Simulation summary

Pb5SSe2Te2 [R3m] was studied in r²SCAN+SOC (remark: doubtful: it includes the strain energy of another functional's geometry), where its ΔEf equals -0.49 eV atom⁻¹.
Within LDA, Ti₂Sc₂SiGe [Imma, no. 74] (remark: doubtful: it includes the strain energy of another functional's geometry) is found to have a ΔEf of -0.75 eV atom⁻¹.
Within PBEsol, AlGaInAs₃ [Cc, no. 9] is found to have a ΔEf of -0.31 eV atom⁻¹.
Within vdW-DF-cx, InAg₈Au₂Sb [C2/m, no. 12] (remark: doubtful: it includes the strain energy of another functional's geometry) is found to have a ΔEf of -0.03 eV atom⁻¹.
Within SCAN, Al₂Hg₂CaBa [P-3m1, no. 164] is found to have a ΔEf of -0.56 eV atom⁻¹.
Pt₂Ti [Cmcm, no. 63] was studied in PBEsol, where its ΔEf equals -0.87 eV atom⁻¹.
Within PET-OMAD-S (machine-learned potential), ZrSi₂C₃ [Pmm2, no. 25] is found to have a ΔEf of -0.02 eV atom⁻¹.
GaAgBa [P4/nmm, no. 129] was studied in PBEsol+D3(BJ) (remark: doubtful: it includes the strain energy of another functional's geometry), where its ΔEf equals -0.26 eV atom⁻¹.
Within WC, HgRbCsGeSe₄ [I222, no. 23] is found to have a ΔEf of -0.70 eV atom⁻¹.
V₂Ti₂C₃N [Cmmm, no. 65] was studied in PBEsol, where its ΔEf equals -0.93 eV atom⁻¹.
AlInMgTe₄ [I-4, no. 82] was studied in PBEsol+D3, where its ΔEf equals -0.49 eV atom⁻¹.
Bi₄InTl₃Ba₄ [Cm, no. 8] was studied in LDA (remark: doubtful: it includes the strain energy of another functional's geometry), where its ΔEf equals -0.63 eV atom⁻¹.